DFT results

- Na5PbSb (Cm): DFT-r2SCAN formation energy from the elements -0.3 eV atom⁻¹